DFT results

Calculations on the band of the antisymmetric Si-C stretch of CH3 bonded to Si (mixed with the rock of CH3 bonded to Si; skeletal bend at Si bonded to two C, N and O; one mode per cell) at the reacting site after the step O-H* + SiMe3(NEt2) → O-SiMe2(NEt2)* + CH4 on amorphous SiO2 surface carrying 4.1 × 10¹⁴ OH/cm² (supercell cross-section 1.5 nm²) with r2SCAN+rVV10 (remark: not checked against measurements; one small patch, and a learned potential made the glass; the product may have lower forms) yield an infrared band strength per cell for out-of-plane polarisation of 0.4 km/mol.